Mo(cyclo[CCHCHCHCH]) adsorbed on Si-terminated Mo3Si(110) by rev-vdW-DF2 -> shortest bond from adsorbate Mo to surface Si 2.50 Å, shortest bond from adsorbate Mo to surface Mo 2.58 Å, shortest bond from adsorbate C to surface Si 1.91 Å, longest Mo-C bond length within the adsorbate 2.38 Å, longest C-C bond length within the adsorbate 1.45 Å
MoBr adsorbed on Si-terminated tetragonal MoSi2(112) by rev-vdW-DF2 -> shortest bond from adsorbate Mo to surface Si 2.48 Å, shortest bond from adsorbate Mo to surface Mo 3.23 Å, Mo-Br bond length within the adsorbate 2.43 Å
MoOCl3(ads) on Mo5Si3(110) with Si termination by rev-vdW-DF2 (remark: a bond is so stretched that an adsorbate may be little more than its pieces) -> shortest bond from adsorbate Mo to surface Si 2.44 Å, shortest bond from adsorbate Mo to surface Mo 2.99 Å, shortest bond from adsorbate Cl to surface Mo 2.46 Å, shortest bond from adsorbate O to surface Si 1.65 Å, longest Mo-Cl bond length within the adsorbate 2.64 Å, Mo-O bond length within the adsorbate 2.00 Å